Calculated properties

At the r2SCAN meta-GGA level, the recoil ejection of F from the surface of fluorinated monoclinic HfO2(001), with 7.6 bridging F per nm², then modified (added HF: 0.9 per nm²) (momentum imparted along the outward normal to the topmost atom, F, held to the surface by 1 F-Hf bond, 1.06 nm² surface cell at 0 K) (remark: not checked against measurements) shows an energy cost of removing a neutral fluorine atom with all atomic positions fixed of 7.25 eV.

According to HSE06 ΔSCF on r²SCAN+rVV10 geometries, a C atom (in C3H9Si; bonded to 3 H and Si, and to Y of the surface) of reacted SiMe3Cl (split into C3H9Si (on O and Y) and Cl (on Y)) on adsorbate-free Y2O3(111) in the bixbyite structure (areal coverage of 0.52 per square nanometer) (remark: its lab check passed, but had no case like this; other products may be lower) has a C 1s binding energy (referenced to the vacuum level of the adsorbate-free surface, calibrated to one measured line) of 289.68 eV.

According to r²SCAN on HSE06 geometries, substitutional magnesium on the boron site complexed with substitutional silicon on the boron site in c-BN (charge +1, spin 1/2, about Cs symmetry, nucleus: B with 4 N at 1.54 to 1.56 Å, 1.54 Å from the atom with the most spin) (remark: in a test radical the isotropic part was over 25% off the all-electron value) has a ¹¹B isotropic HFCC of -16.5 MHz and a b(¹¹B) (A∥ = a + 2b) of 1.04 MHz.

According to HSE06 hybrid DFT, a Si vacancy near the interface of SiO2 on 4H-SiC(1-100) (3.8 Å into the 4H-SiC from interface 2, at a site bonded to 4 C) (remark: one site in one model; the defect moves or rebonds away from this site; this method missed its lab check) has a C-13 Fermi-contact coupling constant of the atom with the highest spin density, charge state +1 of 115.3 MHz.

According to r²SCAN+rVV10, a gain peak (mostly the Si-O stretch of O bonded to Hf and Si) in the infrared difference spectrum (after less before, reacting groups only, field normal to the surface, 20 cm-1 line width) of the step Hf-O-H* + Zr(NMe2)4 → Hf-O-Zr(NMe2)3* + HNMe2 (earlier: HfCl4 binds at O-H and loses Cl as HCl, then H2O replaces the grafted group's Cl with OH, releasing HCl (three times)) on α-cristobalite SiO2(101) with 4.9 single silanols per nm² (1.6 nm² cell) (remark: such values missed their lab check in r2SCAN+rVV10; the product may have lower forms) has a band position (harmonic approximation) of 1037 cm⁻¹.

According to optB88-vdW//rev-vdW-DF2, the reaction 3 Cu(P(CH3)3)Cp(g) + 4 Al(CH3)3(g) → Cu3Al(s) + 3 AlCp(g) + 3 P(CH3)3(g) + 12 CH3(g) (remark: this method missed its lab check, putting depositions too far uphill) has a ΔEel for the reaction of 21.62 eV, a reaction free energy ΔG(T = 200 °C, pi = 1 bar for each gas) of 13.58 eV, a reaction free energy ΔG(T = 300 °C, pi = 1 bar for each gas) of 12.17 eV and a reaction free energy ΔG(T = 400 °C, pi = 1 bar for each gas) of 10.78 eV.

According to r²SCAN+rVV10, charge-compensated Sr-doped tetragonal Hf0.5Zr0.5O2 (P42/nmc) with Sr on 3.12% of cation sites and vacancies on 1.56% of O sites (in-plane lattice fixed to the polar phase's (111) plane at 0% biaxial strain, most stable orientation of this phase, one Zr16Hf15SrO63 special quasirandom structure) has an average biaxial film stress σf (compressive negative) of -0.2 GPa.

At the PBEsol on HSE06 geometries level, Sn on Hf's site in HfSiO4 in I41/amd (charge +1, spin 1/2, about C1 symmetry, nucleus: O with 1 Si at 1.60 Å and 2 Hf at 2.11 to 2.26 Å, 2.63 Å from the atom with the most spin) shows an isotropic ¹⁷O HFCC of -0.99 MHz, a uniaxial hyperfine constant b of the oxygen-17 nucleus (A∥ = a + 2b) of -7.17 MHz, a ¹⁷O quadrupole coupling constant of -2.00 MHz and a ∫(ρ↑ − ρ↓) dV over the atom's Voronoi cell of 0.044 electrons.

According to HSE06 hybrid DFT, substitutional germanium on the zirconium site complexed with substitutional hafnium on the zirconium site in monoclinic ZrO2 in P21/c, No. 14 (charge +1, spin 1/2, about C1 symmetry, nucleus: Zr with 7 O at 2.03 to 2.22 Å, 2.22 Å from the atom with the most spin) (remark: the isotropic part lacks core polarization) has an axial hyperfine parameter b of ⁹¹Zr (defined by A∥ = a + 2b) of -0.55 MHz.

According to transition-state theory on HSE06-D3(BJ)//r²SCAN+rVV10, the etch step (*NH)2(*O)SiF + HF(g) → (*NH)2SiF2 + *OH (HF breaking the Si-O back bond) on a-Si2N2O with coverages of 1.7 nm⁻² for NH2, 3.4 nm⁻² for OH and 3.4 nm⁻² for NH (Si site with initial bond lengths Si–F 1.59 Å, Si–O 1.64 Å, Si–N 1.69 and 1.71 Å, 1.64 Å bond cleaved, 1.18 nm² cell) (remark: r2SCAN+rVV10 missed its lab check on barriers; a higher saddle may lie on the way; its edge-sharing tetrahedra may be unusually reactive; one patch of a glass that a learned potential made; one site of one small amorphous model; the surface is metastable, as it has a lower form) has a log10 of the rate constant in s⁻¹ for reaction from the adsorbed state at 25 °C of -20.1, a log10 of the rate constant in s⁻¹ for reaction from the adsorbed state at 250 °C of -5.9 and a log10 of the rate constant in s⁻¹ for reaction from the adsorbed state at 600 °C of 1.7.

At the r²SCAN + T-matrix and Boltzmann transport level, substitutional barium on the gallium site in monoclinic Ga2O3 (tetrahedral Ga position, defect charge -1, defect conc. 1E20/cm³, carrier–phonon scattering omitted, directional avg.) (remark: this method missed its lab check on dopants that give free carriers; the defect's scattering is probably a little low) shows a phonon heat conductivity at a temperature of 200 K of 15.1 W/m-K, a phonon heat conductivity at a temperature of 400 K of 8.77 W/m-K and a phonon heat conductivity at a temperature of 600 K of 6.36 W/m-K.

At the TASK on r²SCAN geometries level, Pb-doped β-Ga2O3 (C2/m, 1.67% of Ga sites substituted, 6.3×10²⁰ cm⁻³) (periodic supercell, dopant charge state q = 0, site next to 6 O, undoped r2SCAN cell parameters, site point group m, SOC not included) (remark: not checked against measurements; another form is close in energy, and other methods may prefer it) shows a calculated average energy above Ev of the dopant-induced gap band in the majority-spin channel of 2.38 eV, a calculated minimum energy E_min of the impurity-derived majority-spin gap states (vs. VBM) of 2.33 eV, a calculated energy from the top of the valence band to the top of the majority-spin impurity band within the bandgap of 2.40 eV, an occupation of the spin-up (majority) impurity band in the bandgap of 100 %, a weight of the majority-spin in-gap impurity states on the Pb site of 39 % and a weight on the first coordination shell of Pb of the majority-spin impurity band (IB) within the bandgap of 51 %.

At the HSE06 ΔSCF on r²SCAN+rVV10 geometries level, an O atom (bonded to C, and to Zn of the surface; O-C 1.30 Å, O-surface Zn 2.07 Å) of intact adsorbed Mo(CO)6 on hydroxylated wurtzite ZnO(0001) surface with 5.6 OH per nm² in bridge sites (areal coverage of 0.92 per square nanometer) (remark: its lab check passed, but had no case like this; the slab has an unscreened polarization field; the slab's own field lowers the top's lines by roughly 0.2 eV against the substrate's; a bond of the surface opens) shows an O 1s binding energy (referenced to the vacuum level of the adsorbate-free surface, calibrated to one measured line) of 533.84 eV and an O 1s relative binding energy (substrate line set to zero) of 0.73 eV.

At the optB88-vdW//rev-vdW-DF2 level, the reaction Ir(EtCp)(cod)* + O* → Ir(EtCp)* + cyclo[CH(O)CH2CH2CHCHCH2CH2CH]* on Ir(100) (cod: 1,5-cyclooctadiene) (remark: this method puts whole depositions too far uphill) shows a surface reaction energy ΔE, each adsorbate in its own cell of -2.81 eV.

According to HSE06 hybrid DFT, near-interface Fe_Ga plus H in an a-HfO2/a-InGaZnO4 stack (2.9 angstroms inside the InGaZnO4 (amorphous) from interface 1) (remark: one site in one model; the glass itself may hold the carrier; not checked against measurements) has a +2/+1 trap level above the valence band edge of amorphous InGaZnO4 of 0.75 eV.

According to harmonic transition-state theory on optB88-vdW//rev-vdW-DF2, the reaction RhCp(CO)2* → RhCp(CO)* + CO* on Rh(211) precovered with 7.3 CO per nm² (in-plane cell area 1.78 nm²) (remark: the same calculation in rev-vdW-DF2 missed its lab check on clean surfaces' barriers; may be too fast, as any rise to the separated fragments isn't counted) has a decadic logarithm of the forward rate coefficient in s⁻¹ at 200 °C of 11.7, a decadic logarithm of the forward rate coefficient in s⁻¹ at 300 °C of 12.0, a decadic logarithm of the forward rate coefficient in s⁻¹ at 400 °C of 12.1 and a log10 γ (reaction probability per gas-phase collision with the surface, no blocking by the layer, 300 °C) of 0.0.